Simulation summary

compound, system, theory, remark, result
amorphous In-Ga-Zn-O (In:Ga:Zn = 4:2:3), "32 In atoms, no defects, quench #6", DFT-r2SCAN, not checked against measurements; a learned potential made the glass, mean initial-state In 1s BE shift of the 3 atoms with 4 O nearest neighbors (vs. the overall In mean) 0.23 eV; mean initial-state In 1s BE shift of the 19 atoms with 5 O nearest neighbors (vs. the overall In mean) 0.02 eV; mean initial-state In 1s BE shift of the 10 atoms with 6 O nearest neighbors (vs. the overall In mean) -0.11 eV
a-InGaZnO4 at a low density of 5.53 g/cm³, "24 In atoms, no defects, quench #4", DFT-r2SCAN, not checked against measurements; a learned potential made the glass, mean initial-state In 1s BE shift of the 16 atoms with 5 O nearest neighbors (vs. the overall In mean) -0.03 eV; mean initial-state In 1s BE shift of the 8 atoms with 6 O nearest neighbors (vs. the overall In mean) 0.07 eV
amorphous In-Ga-Zn-O (In:Ga:Zn = 3:2:1), "36 In atoms, no defects, quench #2", DFT-r2SCAN, not checked against measurements; a learned potential made the glass, mean initial-state In 1s BE shift of the 16 atoms with 5 O nearest neighbors (vs. the overall In mean) 0.08 eV; mean initial-state In 1s BE shift of the 18 atoms with 6 O nearest neighbors (vs. the overall In mean) -0.08 eV
amorphous In-Ga oxide (In:Ga = 1:5), "12 In atoms, defect-free, quenched sample 2", DFT-r2SCAN, not checked against measurements; a learned potential made the glass, mean initial-state In 1s BE shift of the 3 atoms with 5 O nearest neighbors (vs. the overall In mean) 0.04 eV; mean initial-state In 1s BE shift of the 9 atoms with 6 O nearest neighbors (vs. the overall In mean) -0.01 eV